Within r²SCAN+D3(BJ), a neutral rhodium-site vacancy in ordered Ta2.5Nb0.5Rh (P-4m2) (supercell size: 32 atoms) is found to have an electronic density of states near the Fermi level (within about 0.4 eV) of 0.727 states/eV per atom.

Within PBEsol, a neutral aluminum-site vacancy (next to 2 Ag, 4 Al, 1 Co and 3 Ru) in Ru3CoAgAl5 intermetallic (Cm) (supercell size: 30 atoms) is found to have an electronic density of states near the Fermi level (within about 0.4 eV) of 0.610 states/eV per atom, a spin polarization around the Fermi energy of -24.96 %, a M_tot per cell of 6.682 Bohr magnetons and a maximum local spin moment of 1.784 Bohr magnetons.

Within PBEsol+U, the titanium hafnium niobium oxide TiHf2NbO8 (P1) is found to have an electronic density of states near the Fermi level (within about 0.4 eV) of 0.188 states/eV per atom, a spin polarization around the Fermi energy of 53.23 % and a maximum local spin moment of 0.633 Bohr magnetons.

scandium monogermanide (ScGe) (Pnma) was studied in r2SCAN, where its electronic density of states near the Fermi level (within about 0.4 eV) equals 0.454 states/eV per atom.

TiNbMoCo (F-43m) was studied in LDA, where its electronic density of states near the Fermi level (within about 0.4 eV) equals 0.736 states/eV per atom.

Within r²SCAN+SOC, a sheet of RuS is found to have an electronic density of states near the Fermi level (within about 0.4 eV) of 0.293 states/eV per atom.

Within r²SCAN+D3(BJ), a neutral niobium-site vacancy (site 1 of 4) in Nb4Ti2CN5 (P1) (supercell size: 36 atoms) is found to have an electronic density of states near the Fermi level (within about 0.4 eV) of 0.354 states/eV per atom.

Antimony replacing tellurium (next to 2 Pt and 1 Sn) in PtSnS2Te2 (Imm2) (1 of 8 replaced) was studied in HSE03, where its electronic density of states near the Fermi level (within about 0.4 eV) equals 0.170 states/eV per atom.

Within PBEsol, Ru substituting for Co (next to 6 Co, 3 Fe and 3 Ni) in FeCoNi3 (P3m1) (12.5% Ru) is found to have an electronic density of states near the Fermi level (within about 0.4 eV) of 1.302 states/eV per atom, a spin polarization around the Fermi energy of -37.46 %, a M_tot per cell of 41.75 Bohr magnetons and a maximum local spin moment of 2.397 Bohr magnetons.

Within PBEsol, a neutral vanadium-site vacancy in titanium vanadium nitride Ti3VN4 (Cmmm) (supercell size: 32 atoms) is found to have an electronic density of states near the Fermi level (within about 0.4 eV) of 0.435 states/eV per atom.

Within v2-sregTM, aluminum replacing magnesium in magnesium nickel phosphide MgNi4P2 (P42/mnm) (1 of 4 replaced) is found to have an electronic density of states near the Fermi level (within about 0.4 eV) of 0.531 states/eV per atom.

Within r2SCAN, AlZr4C2Sb (P-6m2) is found to have an electronic density of states near the Fermi level (within about 0.4 eV) of 0.390 states/eV per atom.

Within MS-B86bl, a neutral Ta vacancy in HfZr2TaN4 (P3m1) (32-atom cell) is found to have an electronic density of states near the Fermi level (within about 0.4 eV) of 0.301 states/eV per atom.

Within LDA, the iron cobalt nickel boride Fe4Co3NiB4 (Amm2) is found to have an electronic density of states near the Fermi level (within about 0.4 eV) of 1.060 states/eV per atom, a spin polarization around the Fermi energy of -19.92 % and a maximum local spin moment of 1.382 Bohr magnetons.

Within r2SCAN, molybdenum replacing manganese (site 1 of 2) in Mn3Ni intermetallic (I4/mmm) (1 of 24 replaced) (remark: doubtful) is found to have an electronic density of states near the Fermi level (within about 0.4 eV) of 0.639 states/eV per atom, a spin polarization around the Fermi energy of -25.01 %, a M_tot per cell of 34.04 Bohr magnetons and a maximum local spin moment of 3.711 Bohr magnetons.

Within HISS, the calcium platinum copper arsenide Ca2Pt3CuAs4 (C222) is found to have an electronic density of states near the Fermi level (within about 0.4 eV) of 0.266 states/eV per atom.